SrMo2O5(SeO3)2 (P-1) by hybrid DFT (HSE06) -> calculated bandgap 3.69 eV
Y2Mo3O12 (C2/c) by hybrid DFT (HSE06) -> calculated bandgap 4.63 eV [observed: Y2Mo3O12 (phase not stated): optical gap = 4.1 eV (undoped, sol-gel sample, absorbs water, optical absorption)]
ordered Cu3I0.5Br0.5O4 (Fm-3m) by hybrid DFT (HSE06) -> calculated bandgap 2.82 eV
Hf3Te4S2 (P3m1) by r2SCAN+rVV10 -> calculated bandgap 0.00 eV
U2TaS6 (P21/c) by hybrid DFT (HSE06) -> calculated bandgap 0.55 eV
TiRhPtGa (I-4m2) by DFT (r2SCAN) -> calculated bandgap 0.00 eV
Y3PN5 (I4/mcm) by hybrid DFT (HSE06) -> calculated bandgap 0.00 eV
Y5Pd2In4 (Pbam) by DFT (r2SCAN) -> calculated bandgap 0.00 eV
NaAgC5O5·2H2O (Pbcm) by hybrid DFT (HSE06) -> calculated bandgap 2.52 eV
scheelite-type EuWO4 by hybrid DFT (HSE06) -> calculated bandgap 1.67 eV
epsilon-Mg2(PO4)(OH) by hybrid DFT (HSE06) -> calculated bandgap 7.02 eV
RuPdPt4 (P4/mmm) by hybrid DFT (HSE06) -> calculated bandgap 0.00 eV
FeTiTe3 (P21/m) by hybrid DFT (HSE06) -> calculated bandgap 0.54 eV
Li6GeI8 (Fm-3m) by hybrid DFT (HSE06) -> calculated bandgap 3.31 eV
Ca2MnNbO6 (P21/c) by r2SCAN+U -> calculated bandgap 0.38 eV
ScMgIrPt (P4mm) by DFT (r2SCAN) -> calculated bandgap 0.00 eV
Ag2CdSiO4 (I-4) by hybrid DFT (HSE06) -> calculated bandgap 1.24 eV
CsPrCdTe3 (Cmcm) by r2SCAN+rVV10 (remark: 4f levels left out) -> calculated bandgap 1.76 eV
MgAg6Ge (P4/mmm) by DFT (r2SCAN) -> calculated bandgap 0.00 eV
Mg2RhAu3 (Pm) by hybrid DFT (HSE06) -> calculated bandgap 0.00 eV
Cs4PuCl7 (C2/m) by hybrid DFT (HSE06) -> calculated bandgap 3.49 eV
BaAg2SiSe4 (I222) by hybrid DFT (HSE06) -> calculated bandgap 1.22 eV [observed: BaAg2SiSe4 (tetragonal, I-42m): band gap = 1.83 eV]
ordered Ba0.5Sr0.5As (Cm) by hybrid DFT (HSE06) -> calculated bandgap 0.29 eV
Ba3Ge2P4 (C2/c) by hybrid DFT (HSE06) -> calculated bandgap 1.14 eV